Calculated properties

RbAg3Se2 (space group C2/m) by HSE06 => calculated direct band gap 0.867 eV
TiO2 (titania) (space group Pnma), (001) surface plane, 18.1 Å thick film by HSEsol => calculated energy gap 4.10 eV [experiment: bulk TiO2 (phase not stated): band gap = 3.0 eV (bulk)]
CdMgO8Zn6 (space group Pm), neutral Cd self-interstitial, 32 atoms/cell by DD-r2SCANH (remark: doubtful) => calculated maximum gap around the Fermi energy 1.530 eV
Nb2O6Sc(010) (space group P2_1/c), 4.8 Å thick film by HSE06 (remark: doubtful: it includes the strain energy of another functional's geometry) => surface formation energy 0.92 J m-2
PtS4Sn (space group P2/m) by LDA (remark: doubtful: it includes the strain energy of another functional's geometry) => mixing enthalpy with respect to P-3m1 SnS2 and P-3m1 PtS2 -21.30 meV atom⁻¹
AgIn3Ir2Y3 (space group P31m), Pd substitutional on Ir, site fraction 1/6 by r²SCAN => energy of substitution -0.45 eV
PdTeI2 (space group P21/m), sheet, 1 layer by TM (remark: doubtful: it includes the strain energy of another functional's geometry) => heat of formation -0.36 eV per atom
BeCuGaS4Zn (space group I-4) by r²SCAN => Debye temperature from elastic constants 424.9 K